formula  space group  system  functional  remark  result
ZrPt2Ga  P63/mmc  -  PBEsol  without LO-TO splitting  highest optical phonon frequency at Γ 223 cm-1
CdPbGePAs  P1  -  LDA  -  average DOS within approximately ±0.4 eV of the Fermi level 0.147 states/eV per atom
In5GaS8  I-4  -2% strain applied along the [110] axis  HSE06  doubtful: this method may have relaxed the cell to another structure than the given one  cell volume per atom 23.3 Å³/atom
Cu2HgPbS4  I-42m  4 GPa  r2SCAN  without LO-TO splitting  highest optical phonon frequency at Γ 321 cm-1